DFT results

Calculations on a neutral vacancy on the Ga sublattice (9-fold site) in BaMg₆Ga₄ [No. 187] (33-atom simulation cell) with r2SCAN+SOC yield a density of states within about 0.4 eV of the Fermi level of 0.336 states/eV per atom.
With vdW-DF, we obtain for HfZrNb₂S₈ [No. 12] a density of states within about 0.4 eV of the Fermi level of 0.373 states/eV per atom.
Calculations on CuAgCl₈ [No. 5] with rev-vdW-DF2 yield a density of states within about 0.4 eV of the Fermi level of 0.434 states/eV per atom.
Calculations on body-centered cubic gold with r²SCAN (remark: doubtful) yield a density of states within about 0.4 eV of the Fermi level of 0.296 states/eV per atom.
Calculations on Pt6CuIn [P4/mmm] with optB88-vdW (remark: doubtful: the average over energy may be far from the value at the Fermi level itself, and can even change the other way) yield a density of states within about 0.4 eV of the Fermi level of 0.835 states/eV per atom.
With SCAN+rVV10, we obtain for Ru substituting for Ir in Ir2NiGa [Fm-3m] (1 in 16) (remark: doubtful: the cells may be in different spin or electronic states, so their differences needn't come from the stated change) a density of states within about 0.4 eV of the Fermi level of 0.557 states/eV per atom, a spin polarisation near the Fermi level of -31.94 %, a net spin moment of the cell of 15.03 μB and a largest spin moment on one atom of 1.214 μB.
Calculations on a neutral vacancy on the Se sublattice (next to 3 Cu and 1 Ti) in TiCu₆GeSe₈ [No. 119] (32-atom simulation cell) with r²SCAN yield a density of states within about 0.4 eV of the Fermi level of 0.429 states/eV per atom.
Calculations on a neutral vacancy on the Rh sublattice in RuRhCo [No. 107] (27-atom simulation cell) with r²SCAN yield a density of states within about 0.4 eV of the Fermi level of 1.173 states/eV per atom, a spin polarisation near the Fermi level of -7.19 % and a largest spin moment on one atom of 2.053 μB.